[r²SCAN+rVV10] tetragonal BeAg2GeSe4(110) surface (I-42m) (remark: may be polar): surface energy γ = 0.5 J m⁻²
[DFT (r2SCAN)] orthorhombic ZnPdMg(041) surface (Cmcm): surface energy γ = 1.1 J m⁻²
[r²SCAN+U+rVV10] orthorhombic NiLa4O8(021) surface (Cmmm), treated as non-magnetic: surface energy γ = 1.1 J m⁻²
[DFT (r2SCAN)] monoclinic ordered Sc0.25Ga0.75N(31-3) surface (Cm): surface energy γ = 1.6 J m⁻²
[r²SCAN+rVV10] monoclinic In2Ag2SiSe6(110) surface (Cc) (remark: may be polar): surface energy γ = 0.5 J m⁻²
[r²SCAN+rVV10] tetragonal Sn2InAgBa(100) surface (I4mm): surface energy γ = 0.7 J m⁻²
[DFT (r2SCAN)] rhombohedral Pb2Zr5C3(0001) surface (R-3m): surface energy γ = 1.6 J m⁻²
[DFT (r2SCAN)] tetragonal ZnCa2N2(110) surface (I4/mmm): surface energy γ = 0.7 J m⁻²
[DFT (r2SCAN)] HfNi2Al5 (I4/mmm), (114) surface, no spin: surface energy γ = 1.7 J m⁻²
[DFT (r2SCAN)] hexagonal NiBa2Si3(21-30) surface (P-62m), treated as non-magnetic: surface energy γ = 0.8 J m⁻²
[DFT (r2SCAN)] InWO4 (P2/c), (100) surface (remark: perhaps lowered by a distortion): surface energy γ = 0.2 J m⁻²
[DFT (r2SCAN)] tetragonal GaCuGeTe4(101) surface (I-4): surface energy γ = 0.4 J m⁻²
[DFT (r2SCAN)] tetragonal FeCu4Se4(103) surface (I-42m): surface energy γ = 0.5 J m⁻²
[DFT (r2SCAN)] cubic Cu2Li(311) surface (Fd-3m): surface energy γ = 1.2 J m⁻²
[DFT (r2SCAN)] LiTi4N4 (I4/m), (110) surface: surface energy γ = 1.7 J m⁻²
[DFT (r2SCAN)] PbSb2O6-type SrSb2O6 (P-31m), (10-11) surface: surface energy γ = 1.0 J m⁻²